Simulation summary

Ca2AuN (Fm-3m), at 7.5 GPa; GGA-PBEsol (remark: doubtful: the gap is so narrow that the bands may be inverted); electron band mass: 0.12 mₑ
Pb2F2ClBr (P4mm), -3% uniaxial strain along [100]; PET-MAD-S 1.6 (machine-learned potential); average volume per atom: 21.5 Å³ per atom